- HfO2 (Pca21), W on Hf's site, charge -1, spin 3/2, about C1 symmetry, nucleus: Hf with 7 O at 2.05 to 2.27 Å, 3.4 Å from the atom with the most spin: PBEsol on HSE06 geometries (remark: the electron may be partly the host's own) spin-up minus spin-down electron count in the atom's Voronoi cell 0.017 electrons